Simulation summary

[transition-state theory on rev-vdW-DF2//r2SCAN+rVV10] non-crystalline SiO2 with 4.1 surface OH groups per square nanometer, reaction O-H* + Ru(acac)3 → O-Ru(acac)2* + Hacac (Ru(acac)3 = tris(acetylacetonato)ruthenium) at a full inhibitor layer of (dimethylamino)trimethylsilane (bound by SiMe3(NMe2) + H* → SiC3H9* + C2H7N; 2.8 per nm²), less one molecule per cell,, 1.45 nm² cell, gas at 10 Pa (remark: not checked against measurements; crowded by its periodic images; from a constrained structure, not a true saddle; one patch of a glass that a learned potential made; the slab has a lower form; the top may be a constrained point on the way into the layer; with estimated vibrations): log10 of the site-normalised net rate (s⁻¹) at 150 °C, parallel reactions not considered = -19.3, log10 of the site-normalised net rate (s⁻¹) at 250 °C, parallel reactions not considered = -16.5, log10 of the site-normalised net rate (s⁻¹) at 350 °C, parallel reactions not considered = -14.5
[transition-state theory on r2SCAN+rVV10] non-crystalline HfO2 with 6.7 surface OH groups per square nanometer, reaction O-H* + LaCp3 → O-La(C5H5)2* + CpH (LaCp3 = tris(cyclopentadienyl)lanthanum) at a full inhibitor layer of (dimethylamino)trimethylsilane (bound by SiMe3(NMe2) + H* → SiC3H9* + C2H7N; 2.5 per nm²), less one molecule per cell,, 1.19 nm² cell, gas at 10 Pa (remark: not checked against measurements; one patch of a glass that a learned potential made; with estimated vibrations): log10 of the site-normalised net rate (s⁻¹) at 150 °C, parallel reactions not considered = -0.3, log10 of the site-normalised net rate (s⁻¹) at 250 °C, parallel reactions not considered = -0.6, log10 of the site-normalised net rate (s⁻¹) at 350 °C, parallel reactions not considered = -0.8
[transition-state theory on rev-vdW-DF2//r2SCAN+rVV10] bare W(110), reaction Hf(NMe2)4 → C8H23HfN4* + H* (by C-H scission; Hf(NMe2)4 = tetrakis(dimethylamido)hafnium) at a full inhibitor layer of pentanenitrile (bound by BuCN → C5H8N* + ½ H2; 2.7 per nm²), less one molecule per cell,, 1.48 nm² cell, gas at 10 Pa (remark: not checked against measurements; an unconfirmed saddle; assumes that the H is carried off; its electronic state is in doubt; other bonds change too; with estimated vibrations): log10 of the site-normalised net rate (s⁻¹) at 150 °C, parallel reactions not considered = -1.3, log10 of the site-normalised net rate (s⁻¹) at 250 °C, parallel reactions not considered = -2.4, log10 of the site-normalised net rate (s⁻¹) at 350 °C, parallel reactions not considered = -3.0
[transition-state theory on r2SCAN+rVV10] Mo(110) (clean surface), reaction [C6H6N]* + MoF6 → F* + [C6H6N]MoF5* at a full inhibitor layer of aniline (bound by aniline → C6H6N* + ½ H2; 2.6 per nm²), 1.54 nm² cell, gas at 10 Pa (remark: not checked against measurements; each molecule is taken to wait as the bound ion; the adsorbed precursor is ionized, so this holds only at about one per cell; the product can fall back, so it assumes a further step that takes 1 s; with estimated vibrations): log10 of the site-normalised net rate (s⁻¹) at 250 °C, parallel reactions not considered = -4.3, log10 of the site-normalised net rate (s⁻¹) at 400 °C, parallel reactions not considered = -3.6, log10 of the site-normalised net rate (s⁻¹) at 550 °C, parallel reactions not considered = -3.1
[transition-state theory on optB88-vdW//r2SCAN+rVV10] bare TiN(100) slab, reaction Ru(PhEt)(Et-chd) → Ru(PhEt)* + Et-chd* (Ru(PhEt)(Et-chd) = (1-ethyl-1,4-cyclohexadiene)(ethylbenzene)ruthenium) at a full inhibitor layer of trimethoxy(propyl)silane (bound by Si(nPr)(OMe)3 → SiC5H13O2* + CH3O*; 1.7 per nm²), less one molecule per cell,, 1.78 nm² cell, gas at 10 Pa (remark: not checked against measurements; a by-product's leaving isn't counted; from a constrained structure, not a true saddle; the top may be a constrained point on the way into the layer; with estimated vibrations): log10 of the site-normalised net rate (s⁻¹) at 150 °C, parallel reactions not considered = -0.1, log10 of the site-normalised net rate (s⁻¹) at 250 °C, parallel reactions not considered = -0.2, log10 of the site-normalised net rate (s⁻¹) at 350 °C, parallel reactions not considered = -0.3
[transition-state theory on r2SCAN+rVV10] Cu(111) (clean surface), reaction SiH3(NSi2H6) → SiH3* + NSi2H6* at a full inhibitor layer of butanethiol (bound by BuSH → C4H9S* + ½ H2; 6.1 per nm²), 1.48 nm² cell, gas at 10 Pa (remark: not checked against measurements; an inhibitor lifts off the surface, over an unknown barrier; from a constrained structure, not a true saddle; includes a rearrangement of the surface; the final products' energy is unknown; the inhibitors move aside, over an unknown barrier; with estimated vibrations): log10 of the site-normalised net rate (s⁻¹) at 150 °C, parallel reactions not considered = -42.1, log10 of the site-normalised net rate (s⁻¹) at 250 °C, parallel reactions not considered = -34.4, log10 of the site-normalised net rate (s⁻¹) at 350 °C, parallel reactions not considered = -29.2
[transition-state theory on rev-vdW-DF2//r2SCAN+rVV10] bare Ru(0001), reaction Cu(hfac)2 → C10HCuF12O4* + H* (by C-H scission; Cu(hfac)2 = bis(hexafluoroacetylacetonato)copper) at a full inhibitor layer of (dimethylamino)trimethylsilane (bound by SiMe3(NMe2) → SiC5H14N* + ½ H2; 1.9 per nm²), 1.57 nm² cell, gas at 10 Pa (remark: not checked against measurements; an unconfirmed saddle; assumes that the H is carried off; the adsorbed precursor is ionized, so this holds only at about one per cell; the inhibitors move aside, over an unknown barrier; with estimated vibrations): log10 of the site-normalised net rate (s⁻¹) at 150 °C, parallel reactions not considered = 0.2, log10 of the site-normalised net rate (s⁻¹) at 250 °C, parallel reactions not considered = -0.7, log10 of the site-normalised net rate (s⁻¹) at 350 °C, parallel reactions not considered = -1.3
[transition-state theory on rev-vdW-DF2//r2SCAN+rVV10] wurtzite CoO(0001) with 5.7 bridging OH per nm² (a model of cobalt's native oxide), reaction HfCl4 → HfCl3* + Cl* at a full inhibitor layer of (dimethylamino)trimethylsilane (bound by SiMe3(NMe2) + H* → SiC3H9* + C2H7N; 2.8 per nm²), less one molecule per cell,, 1.40 nm² cell, gas at 10 Pa (remark: not checked against measurements; the product can fall back, so it assumes a further step that takes 1 s; this method nearly closes the oxide's gap; with estimated vibrations): log10 of the site-normalised net rate (s⁻¹) at 150 °C, parallel reactions not considered = 1.2, log10 of the site-normalised net rate (s⁻¹) at 250 °C, parallel reactions not considered = 1.2, log10 of the site-normalised net rate (s⁻¹) at 350 °C, parallel reactions not considered = 1.2
[transition-state theory on HSE06-D3(BJ)//r2SCAN+rVV10] amorphous Si3N4 with 4.3×10¹⁴ cm⁻² NH2 and 4.3×10¹⁴ cm⁻² NH, reaction [C2H4S2]H* + Hf(NMe2)4 → [C2H4S2]Hf(NMe2)3* + HNMe2 (Hf(NMe2)4 = tetrakis(dimethylamido)hafnium) at a full inhibitor layer of 1,2-ethanedithiol (bound by ethanedithiol + NH2* → C2H5S2* + NH3; 3.4 per nm²), less one molecule per cell,, 1.16 nm² cell, gas at 10 Pa (remark: not checked against measurements; its edge-sharing tetrahedra may be unusually reactive; one patch of a glass that a learned potential made; the reference layer relaxed to a lower form; the slab has a lower form; with estimated vibrations): log10 of the site-normalised net rate (s⁻¹) at 150 °C, parallel reactions not considered = 4.1, log10 of the site-normalised net rate (s⁻¹) at 250 °C, parallel reactions not considered = 3.3, log10 of the site-normalised net rate (s⁻¹) at 350 °C, parallel reactions not considered = 2.3